First-principles data

We ran r2SCAN on r2SCAN+rVV10 geometries on a free-standing (010) film of 6 cation layers cut from polar orthorhombic (Pca21) HfO2 (polar axis c, with 2 HF taken up on each face per 26 Å² cell) (remark: not checked against measurements) and found that its surface energy (mean of both faces, relative to the crystal and free HF at 0 K) is -0.91 J m⁻², its excess energy over the bulk monoclinic (P21/c) polymorph and free HF molecules at 0 K is -187.6 meV per cation, its energy of the parent bulk crystal relative to the bulk monoclinic (P21/c) phase is 61.7 meV per cation and its ΔE per adsorbed HF with respect to the clean film (negative when adsorption is favored) is -2.457 eV.

When a free-standing (001) slab of nonpolar orthorhombic (Pbcn) Hf₀.₅Zr₀.₅O₂ with 5 cation layers (clean slab, Hf and Zr on alternating planes, indexed to a 5.0 × 5.7 × 5.2 Å bulk cell) is calculated with PBEsol on r2SCAN+rVV10 geometries (remark: not checked against measurements), the surface energy (mean of both faces) is 1.61 J m⁻², the energy with respect to the bulk monoclinic (P21/c) phase is 712.3 meV per cation, the energy of the parent bulk crystal relative to the bulk monoclinic (P21/c) phase is 146.6 meV per cation and the absolute value of the vacuum-level discontinuity across the film is 0.00 eV.